PBE+D3 predicts that neutral interstitial O in BiSb3Te6 in Cm (30-atom supercell, referenced to the pure elements) has a formation energy of -0.4 eV.

GGA-PBE predicts that a neutral vacant Ga site (site 3 of 4) in Al3Ga4As7 in Cm (42-atom supercell, referenced to the pure elements) (remark: doubtful: it includes the strain energy of another functional's geometry) has a formation energy of 3.1 eV.

WC predicts that a neutral Si antisite on the Pt site in Pd5PtSi3 in Amm2 (36-atom supercell, referenced to the pure elements) (remark: doubtful: it includes the strain energy of another functional's geometry) has a formation energy of 2.0 eV.

PET-OMat-S (machine-learned potential) predicts that a neutral Ge-on-Si antisite (site 3 of 3) in Si5C3Ge2 in Cm (30-atom cell, from the pure elements) has a formation energy of 0.6 eV.